Within r²SCAN on r²SCAN+rVV10 geometries, an I atom (bonded to Hf; I-Hf 2.69 Å; one of 2 alike) of intact adsorbed HfI4 on a-SiO2 (4.1 OH/nm²) (surface coverage 0.69 nm⁻²) (remark: one small patch, and a learned potential made the glass; the surface is metastable, as it has a lower form) is found to have a Bader charge of I (ground state) of -0.49 e, a Bader charge of I (with the core hole, counting its charge) of 0.14 e, an adsorbate's gain of Bader electrons with the core hole (which overstates the charge transfer) of 0.09 and a range of the initial-state I 3d5/2 shifts over the like atoms (highest less lowest) of 0.05 eV.